First-principles data

GGA-PBEsol predicts that Au2CuIn3Sn6 (space group P3m1) (biaxially strained by +0.8% in the (0001) plane) has an a-axis length of 4.402 Å, a unit-cell parameter c of 17.61 Å, a ρ_calc of 8.507 g/cm3, an average distance from each atom to its closest neighbor of 2.823 Å, a minimum first-shell coordination distance d_min of In of 2.687 Å and a maximum first-shell In–neighbour separation r_max of 3.308 Å.

rev-vdW-DF2 predicts that WMoS2Se2 (space group P-6m2) has an average volume per atom of 19.2 Å³/atom.